Computed values

1. diamond cubic Si (Fd-3m), S on Si's site next to S on Si's site, charge +1, spin 1/2, about D3d symmetry: DD-PBE0 on HSE06 geometries (remark: probably depends on the cell's size; sensitive to the k-mesh) sum of S atomic spin populations 0.04 electrons, sum of Si atomic spin populations 0.96 electrons
2. Nb substituting for Mo next to O substituting for Te in free-standing single-layer 2H-MoTe2: hybrid DFT (HSE06) (remark: not checked against measurements) binding energy Eb for neutral defects (energy cost of separating the pair) 0.47 eV
3. clean Ru(0001) surface, band of the bend of CH bonded to two C and two Ru (the 3rd highest in wavenumber of 3 such; 2 modes per cell) at the reacting site after the step RuCp2 → C10H9Ru* + H* (RuCp2 dissociates at a C-H bond of a ring), slab model with a cell area of 1.0 nm²: rev-vdW-DF2 (remark: not checked against measurements; the product may have lower forms) infrared intensity per cell for polarization perpendicular to the surface 8.3 km/mol
4. HfO2 (Pca21), Si on Hf's site, charge -2, C1 symmetry: HSE06 at r2SCAN's lattice shortest Si–O bond length at the defect 1.751 angstrom
5. α-cristobalite SiO2(101) slab terminated by 2.4 Me3SiO and 2.4 OH groups per nm² of surface, N atom (in a molecule with no bond to the surface; bonded to C and N; accepting an H bond from O) of intact adsorbed 1,2,4-triazole, coverage 0.61 × 10¹⁴ cm⁻²: HSE06 ΔSCF on r2SCAN+rVV10 geometries (remark: its lab check passed, but had no case like this; one of several forms of this termination) EB(N 1s) (adsorbate-free surface E_vac = 0, calibrated to one experimental line) 404.94 eV
6. Si0.5Ge0.5(100)-(2×1), with one Cl on each dimer atom, surface Si atom (bonded to Si and 2 Ge, and to O of the adsorbate; 2.7 Å below the adsorbate-free surface's top heavy atom) beside intact adsorbed O2, coverage 0.82 per nm²: HSE06 ΔSCF on r2SCAN+rVV10 geometries (remark: one random arrangement of the alloy; at best metastable, as a reacted form is lower; a bond of the surface opens) EB(Si 2p3/2) (adsorbate-free surface E_vac = 0, calibrated to one experimental line) 106.03 eV, ΔEB(Si 2p3/2) relative to the substrate line 0.60 eV
7. transition state of the gas-phase ligand exchange Cu(acac)2 + SiCl4 → Cu(acac)Cl + SiCl3OC(CH3)(CHC(CH3)(O)), doublet path, step 2 of 2; acac: acetylacetonate: ωB97X-D3(BJ) separation of the silicon and oxygen atoms between which the reaction forms a bond 1.67 angstrom, Si-O Mayer bond order (bond formed by the reaction) 1.02
8. 4H-silicon carbide, complex formed by silicon-site boron and silicon-site magnesium (B_Si–Mg_Si), 4H polytype, charge +1, spin 1, on the quasi-cubic site of Si and the quasi-cubic site of Si, about C1 symmetry, nucleus: C with 3 Si at 1.86 to 1.87 Å and 1 Mg at 2.19 Å, 3.37 Å from the atom with the most spin: PBEsol on HSE06 geometries A_iso(¹³C) 13.3 MHz, dipolar ¹³C hyperfine coupling constant T (A∥ = a_iso + 2T) 13.6 MHz, atomic spin population (Voronoi partitioning) 0.309 electrons
9. tetragonal hafnium silicate (I41/amd, tetragonal), He_i migration, path: the lowest for long-range travel along one line, charge 0: DFT (r2SCAN) (remark: not checked against measurements) Em 0.06 eV, pressure derivative of the migration barrier, dE_m/dP 0.2 Å3, ∂Em/∂ε_biax in the (001) plane, tensile strain positive -10 meV/%, slope of the hopping barrier versus tensile strain for uniaxial loading along [100] -5 meV/%
10. zinc-blende boron arsenide, boron-site sodium (Na_B), q = -2, Na displaced from the lattice site on relaxation, similar to a vacancy–interstitial complex: DFT (PBEsol) (remark: from a small supercell, whose images affect the defect strongly; rough, as a distortion around the defect is nearly unstable) Na–B bond-stretching force constant k (3 closest B among the neighbours of Na and of its original site) 3.4 eV/Å², Na–As bond-stretching force constant k (3 closest As among the neighbours of Na and of its original site) 8.4 eV/Å², stretching constant k(Na–As) for the 4th–6th nearest As among atoms neighboring Na or its starting site 2.7 eV/Å², radial force constant for the 7th shortest Na–As contact (counting As atoms neighbouring Na or its unrelaxed site) 0.1 eV/Å²
11. reaction ZrCl4(g) + 2 Si2H6(g) → ZrSi2(s) + 2 SiCl2(g) + 6 H2(g), per ZrCl4 consumed: r2SCAN+rVV10//rev-vdW-DF2 (remark: this method missed its lab check, putting depositions too far uphill) electronic energy change of the reaction, ΔE 3.32 eV, Gibbs reaction energy at 200 °C, all gases at 1 bar each 0.38 eV, Gibbs reaction energy at 300 °C, all gases at 1 bar each -0.17 eV, Gibbs reaction energy at 400 °C, all gases at 1 bar each -0.72 eV
12. amorphous In-Ga-Zn oxide (In:Ga:Zn = 2:3:1), O atom (bonded to 2 In and 1 Ga; 2.56 Å from the defect) at interstitial H (charge +1; as a hydroxyl; nearest metals In at 2.5 Å, In at 2.6 Å, In at 2.8 Å, In at 2.9 Å and Ga at 3.1 Å): LAK on r2SCAN geometries (remark: such values missed their lab check; a learned potential made the glass) ¹⁷O quadrupole coupling constant (C_Q) 5.99 MHz
13. gas-phase dissociation CrO2(OH)(OiPr) → CrO2(OH) + OiPr: B2GP-PLYP-D3(BJ)//ωB97X-D3(BJ) (remark: not checked against measurements; the double hybrid and the other functionals disagree; spin-contaminated) bond dissociation energy D_0 6.07 eV
14. reaction RhCp(CO)2(g) + 25/4 O2(g) → Rh(s) + 5 CO2(g) + 2 CO(g) + 5/2 H2O(g): RPBE//rev-vdW-DF2 (remark: this method missed its lab check, putting depositions too far uphill) electronic energy change of the reaction, ΔE -24.57 eV, Gibbs reaction energy at 200 °C, all gases at 1 bar each -25.80 eV, Gibbs reaction energy at 300 °C, all gases at 1 bar each -26.07 eV, Gibbs reaction energy at 400 °C, all gases at 1 bar each -26.35 eV
15. β-Si3N4(0001) with 6.0 OH/nm² and 6.0 NH/nm², band of the Si-O stretch of OH bonded to Si (2 modes per cell) at the reacting site before the step O-H* + SiMe3(NMe2) → O-SiMe3* + HNMe2, slab model with a cell area of 1.5 nm²: rev-vdW-DF2 (remark: such values missed their lab check in r2SCAN+rVV10) harmonic band position averaged over modes with intensities as weights 891 cm-1
16. cubic aluminum arsenide, complex formed by aluminum-site beryllium and hydrogen in an interstitial position (Be_Al–H_i), charge 0, C3v symmetry, local vibrational mode: the 3rd highest of 5, a bend or wag of H across its bonds to As and Be, 2-fold degenerate: RPBE at r2SCAN's lattice (remark: may lie within the host's longitudinal optical band) harmonic wavenumber for a supercell of 64 lattice sites with single-k-point sampling 411 cm-1
17. Al(C2H5)Cl(a) → Al(C2H5)(a) + Cl(a) on RuAl(110)-Al/Ru: RPBE//rev-vdW-DF2 (remark: this method puts whole depositions too far uphill) surface reaction energy ΔE, each adsorbate in its own cell -0.12 eV
18. GaSb (F-43m) with Te on 6.25% of the Sb sites (1.1×10²¹ cm⁻³), periodic array of neutral dopants, at the undoped r2SCAN+rVV10 lattice, no spin-orbit coupling: HSE06 on r2SCAN geometries (remark: this method missed its lab check) Burstein–Moss shift ΔEBM (undoped host, rigid bands, same electron concentration) 0.681 eV, optical effective mass m*_opt from rigidly filling the undoped host's conduction band with as many electrons 0.203 m₀, rigid-band unscreened plasma energy of the pristine host at equal electron density 2.73 eV
19. the aqueous cleavage of the Ta-O bond of TaO(OH)2-OTaO(OH)2 (a cluster model of Ta2O5) by H3PO4, 2 further explicit waters, etchant at 1 mol/L, a path on which the metal first binds the new group: LC-ωPBE-D3(BJ)/SMD//B3LYP-D4 (remark: this method missed its lab check; includes the metal's uptake of water; the metal may hold too few waters; forms with a further bridge, which can be much lower, were left out) ΔGRC relative to isolated reactants (T = 25 °C) -63.5 kJ/mol, activation free energy from the separated reactants to the first transition state (Ta–O bond formation) at 25 °C -58.5 kJ/mol, G_rel of the 1st intermediate (intact bond, new metal-bound group other than H2O, T = 25 °C, referenced to separated reactants) -105.5 kJ/mol, relative free energy of TS2 at 25 °C (Ta-O bond formation, separated reactants taken as zero) -100.3 kJ/mol, ΔG of the second intermediate vs. separated reactants (bond intact, new ligand other than H2O on the metal, 25 °C) -128.4 kJ/mol, Gibbs free energy change from the isolated reactants to transition state 3 (tantalum–oxygen bond scission) at 25 °C -56.9 kJ/mol
20. amorphous indium gallium zinc oxide with an atomic ratio of In:Ga:Zn = 3:2:1, O atom (bonded to 1 In, 1 Ga and 1 Zn; 2.57 Å from the defect) at an O vacancy holding two H (charge +2; as one H on metal and a hydroxyl; the missing O was bonded to 2 In, 1 Ga and 1 Zn; nearest metals Zn at 1.8 Å, Ga at 1.9 Å, In at 2.8 Å, In at 2.8 Å and In at 3.2 Å): LAK on r2SCAN geometries (remark: such values missed their lab check; a learned potential made the glass) ¹⁷O quadrupole coupling constant (C_Q) 3.02 MHz
21. hexagonal hafnium (P63/mmc, hexagonal), Cl_i migration, slowest direction, parallel to [001]: PBEsol + harmonic transition-state theory on rescaled r2SCAN geometries and vibrations (remark: not checked against measurements) log₁₀[D(100 °C)/(m² s⁻¹)] -33.9, log₁₀[D(400 °C)/(m² s⁻¹)] -21.4, log₁₀[D(800 °C)/(m² s⁻¹)] -15.7, apparent activation energy of the diffusion coefficient at 400 °C 2.06 eV, log₁₀[D₀/(m² s⁻¹)] at 400 °C -6.0
22. the aqueous cleavage of the Ti-O bond of Ti(OH)2F-OTi(OH)3 (a cluster model of TiO2) by HF with H3O⁺, 3 further explicit waters, etchant at 1 mol/L, its parts already together, a path on which the metal first binds the new group: ωB97M-V/SMD//B3LYP-D4 (remark: this method missed its lab check; includes the metal's uptake of water; the metal may hold too few waters; forms with a further bridge, which can be much lower, were left out) ΔGRC relative to isolated reactants (T = 25 °C) -53.1 kJ/mol, relative Gibbs energy of TS1 (Ti-F bond forming and H transfer, 25 °C, separated reactants taken as zero) -24.7 kJ/mol, relative free energy of the pre-cleavage intermediate carrying a new non-aqua ligand on the metal (25 °C, sum of isolated reactants set to zero) -94.6 kJ/mol, ΔG of TS2 vs. separated reactants (Ti–O cleavage, 25 °C) -40.4 kJ/mol, G(product complex) − G(separated reactants) at 25 °C -60.1 kJ/mol
23. cubic ordered Ga0.75Al0.25P (P-43m, cubic), arsenic in an interstitial position (As_i), ordered phase of the alloy: DD-RSH-CAM (remark: a lower state may be missing; a further charge may be stable; this method missed its lab check) lowest stable defect charge state -1 e
24. the gas-phase protolysis SnCl4 + H2O2 → Sn(OOH)Cl3 + HCl: CCSD(T)//ωB97X-D3(BJ) (remark: the same calculation in ωB97M-V missed its lab check on activation energies; its basis overbinds saddles with such heavy atoms, so the barrier is probably too low) enthalpy of the singlet transition state relative to the separated reactants at 298 K 66.1 kJ/mol
25. initially bare Cu(111), then modified (added I: 4.6 per nm²), recoil ejection of I from the surface, kick along the outward normal to the I atom, which has 3 I-Cu bonds to the surface and is outermost, 0.66 nm² cell at 0 K, one trajectory after a recoil of 3.092 eV: r2SCAN molecular dynamics E⊥(I) at t = 24.76 fs 2.60 eV, E⊥(I) at t = 53.92 fs 1.82 eV, E⊥(I) at t = 88.66 fs 1.18 eV, E⊥(I) at t = 124.53 fs 0.77 eV, E⊥(I) at t = 178.34 fs 0.46 eV, E⊥(I) at t = 250.08 fs 0.28 eV
26. β-gallium oxide, gallium-site palladium (Pd_Ga), charge 0, spin 1/2, on the Ga site with 6 O at a mean 2.00 Å, about C1 symmetry, nucleus: O with 3 Ga at 1.85 to 2.02 Å and 1 Pd at 2.23 Å, 2.23 Å from the atom with the most spin: r2SCAN on HSE06 geometries CQ(¹⁷O) -2.40 MHz, atomic spin population (Voronoi partitioning) 0.124 electrons
27. amorphous indium zinc oxide with an atomic In:Zn ratio of 2:1, O atom (of a hydroxyl; neighbours Zn at 1.99 Å (which has 4 O), In at 2.15 Å (5 O), Zn at 2.32 Å (5 O); H at 0.987 Å; 0.99 Å from the defect) at interstitial H (charge +1; as a hydroxyl; nearest metals Zn at 2.3 Å, Zn at 2.4 Å, In at 2.7 Å, Zn at 2.9 Å and In at 2.9 Å): r2SCAN with half a core hole (remark: such values missed their lab check; a learned potential made the glass) O K-edge absorption onset shift relative to the same atom without the defect 2.20 eV, shift in the center of gravity of the O K-edge absorption relative to the same atom without the defect 1.36 eV
28. W-N cleavage by aqueous OH⁻ etchant on surface-oxidized W nitride (surface cluster model WO2(OH)-NHWO2OH), 3 additional explicit water molecules, 1 M etchant, hydrolysis: ωB97M-V/C-PCM//B3LYP-D4 (remark: this method missed its lab check; the change with temperature is unreliable; the metal has fewer neighbors than in many solids, so may react far more easily than its film; the metal may hold too few waters; ωB97M-V's barriers on metals are below measured ones; forms with a further bridge, which can be much lower, were left out) lg(k/s⁻¹) per bond from Eyring theory at 80 °C and c(etchant) = 1 mol/L 11.3
29. amorphous indium gallium zinc oxide with an atomic ratio of In:Ga:Zn = 2:1:3, O atom (bonded to 3 In and 1 Ga; 3.82 Å from the defect) at interstitial H (charge -1; as H on metal; nearest metals In at 1.8 Å, Ga at 1.9 Å, Zn at 2.5 Å, Zn at 3.2 Å and In at 3.3 Å): DFT (r2SCAN) (remark: not checked against measurements; a learned potential made the glass; usually not the lowest form at this charge; includes a lasting rearrangement of the glass; without the cell's charged background, about 0.2 eV higher per unit of positive charge; with the core hole its sign may differ) initial-state O 1s core-level shift (CLS) from the mean O binding energy in the defect-free film -0.38 eV, ΔEB(O 1s, initial state) with respect to the same site in the defect-free cell -0.32 eV
30. amorphous indium gallium zinc oxide with an atomic ratio of In:Ga:Zn = 2:1:2, In atom (bonded to 5 O; to 6 O without the defect; 2.13 Å from the defect) at an O vacancy (charge 0; the missing O was bonded to 3 In and 1 Zn; nearest metals In at 1.7 Å, Zn at 1.8 Å, In at 2.1 Å, In at 2.6 Å and Zn at 3.5 Å): DFT (r2SCAN) (remark: not checked against measurements; a learned potential made the glass; with the core hole its sign may differ) initial-state In 1s core-level shift (CLS) from the mean In binding energy in the defect-free film 0.03 eV, ΔEB(In 1s, initial state) with respect to the same site in the defect-free cell 0.34 eV
31. calcium and hafnium co-doped zinc blende Al0.67Sc0.33N, 8.33 at.% Ca and 8.33 at.% Hf on the cation sublattice, fully relaxed, single Al24Sc16Hf4Ca4N48 SQS: r2SCAN+rVV10 Hf effective coordination number 3.9, average first-shell bond length of Hf 2.044 angstrom, N effective coordination number 3.7, average first-shell bond length of N 1.985 angstrom
32. Zn at the Ir(111)/TiN(111) coincidence interface with Ti-terminated TiN, area per solute 1.02 nm², supercell with 16:13 surface cells, rotation angle 13.9°, in-plane strains in TiN of 0.8% and 0.8%: DFT (r2SCAN) (remark: this method missed its lab check; an idealized interface, with no sites tried inside the TiN; the conductor would break within itself first) Rice-Wang change in work of separation per solute atom, solute on the TiN fracture surface (negative if embrittling) 0.19 eV, change in Griffith work of interfacial separation due to the solute, per unit area, solute on the TiN free surface after cleavage 0.03 J/m^2